Calculated properties

In6TeSe3S2, isolated sheet by DFT-PBE => mean distance to the nearest neighbour 2.644 Å, height between the outermost atoms 5.689 Å, lattice constant a 4.084 Å, lattice constant b 21.13 Å, mean distance from Se to its 3 nearest neighbours 2.680 Å, mean distance from Te to its 3 nearest neighbours 2.854 Å
trigonal MoVS2Se2 (space group No. 156), Br_Se defect (next to 3 Mo), site fraction 1/8 by SevenNet-l3i5 (machine-learned potential) (remark: doubtful: it includes the strain energy of another functional's geometry) => substitution energy 0.72 eV
In2Ga4SeS5, sheet by DFT (r2SCAN) (remark: doubtful) => ionization potential 6.32 eV
AgCuS (space group Pnma), Mn substituting for Cu, 12.5% Mn by DFT-PBE => computed gap between filled and empty levels 0.160 eV
hexagonal CaZnCu4 (space group No. 187) by DFT-PBEsol => energy of formation -0.14 eV per atom
monoclinic InGaAlP3 (010) surface (space group No. 8), 3.9 Å thick film by HSE06@PBE => computed band gap 2.72 eV
rhombohedral Ti5CN4 (space group No. 166) by DFT-PBE => density of states within about 0.4 eV of the Fermi level 0.372 states/eV per atom
rhombohedral AlCu (10-10) surface (space group No. 166), 5.6 Å thick film by DFT-PBE => density of states within about 0.2 eV of the Fermi level 0.383 states/eV per atom
hexagonal Ru5Ir (space group No. 187), Ag_Ru defect (site 2 of 3), x_Ag = 20% by AM05 (remark: doubtful: the average over energy may be far from the value at the Fermi level itself, and can even change the other way) => density of states within about 0.4 eV of the Fermi level 0.906 states/eV per atom
trigonal Cu2Al3 (10-11) surface (space group No. 164), 8.8 Å thick film by DFT-PBE => density of states within about 0.2 eV of the Fermi level 0.387 states/eV per atom
tetragonal Li3AgCl3Br (space group No. 107) by HSE03 => computed smallest direct gap 4.553 eV
monoclinic Hf2Ta3C5 (space group No. 12), neutral V_Hf defect, simulation box of 30 atoms by DFT-PBE => density of states within about 0.4 eV of the Fermi level 0.292 states/eV per atom
tetragonal Si4C3Ge (space group No. 115), neutral V_Ge defect, relative to the pure elements, supercell of 32 atoms by DFT (r2SCAN) (remark: doubtful: it includes the strain energy of another functional's geometry) => defect formation energy -2.58 eV
tetragonal SrHfO3 (space group I4/mcm), (100) surface, 8.6 Å film by DFT-PBEsol => electron affinity 2.32 eV
Pb3C2Ge (space group P3m1), (11-20) surface, 4.0 Å film by vdW-DF (remark: doubtful: it includes the strain energy of another functional's geometry) => surface energy 0.55 J/m²
beta-Sn3N4 (0001) surface, 5.2 Å thick film by DFT-PBEsol (remark: doubtful: the gap is so narrow that the bands may be crossed or inverted) => computed band gap 0.05 eV [measured: bulk Sn3N4 (γ, spinel, Fd-3m): band gap = 1.55 eV]